Computed values

Co6AlSi in P4/mmm, no. 123, dilute solid solution of germanium / r²SCAN / Ge solution enthalpy: -0.32 eV / dissolution energy of germanium at saturation: -0.11 eV / relaxation volume of the Ge solute: 0.5 Å³
Nb2Mo2C3 in C2/m, dilute Ge solute / r²SCAN / Ge solution enthalpy: 3.09 eV / dissolution energy of germanium at saturation: 3.47 eV / relaxation volume of the Ge solute: 7.0 Å³
Hf5Si4 in P41212, dilute Ge solute / r²SCAN / Ge solution enthalpy: -0.75 eV / dissolution energy of germanium at saturation: -0.02 eV / relaxation volume of the Ge solute: 1.8 Å³
Ir3Si2 in P-3m1, no. 164, dilute solid solution of germanium / r²SCAN / Ge solution enthalpy: -0.36 eV / dissolution energy of germanium at saturation: 0.31 eV / relaxation volume of the Ge solute: 2.9 Å³
Co5Si2B in I4/mcm, dilute Ge solute / r²SCAN / Ge solution enthalpy: 0.06 eV / dissolution energy of germanium at saturation: 0.27 eV / relaxation volume of the Ge solute: 2.9 Å³
Ti8N5 in P-4m2, no. 115, dilute solid solution of germanium / r²SCAN / Ge solution enthalpy: 2.33 eV / dissolution energy of germanium at saturation: 3.89 eV / relaxation volume of the Ge solute: 18.4 Å³
beta-WB in Cmcm, dilute Ge solute / r²SCAN / Ge solution enthalpy: 3.53 eV / dissolution energy of germanium at saturation: 3.53 eV / relaxation volume of the Ge solute: 10.4 Å³
NbB3 in C2/c, no. 15, dilute solid solution of germanium / r²SCAN / Ge solution enthalpy: 3.03 eV / dissolution energy of germanium at saturation: 3.10 eV / relaxation volume of the Ge solute: 2.8 Å³
Hf3InN in Cmcm, no. 63, dilute solid solution of germanium / r²SCAN / Ge solution enthalpy: -1.38 eV / dissolution energy of germanium at saturation: 0.50 eV / relaxation volume of the Ge solute: -7.7 Å³